DFT results

the study of doping limits (r²SCAN, against HSE06's band edges) gives Al2SbP (I-42d) an n-type doping limit below the CBM of -0.56 eV and a lowest Fermi level attainable by p-type doping, referenced to the VBM of -0.32 eV.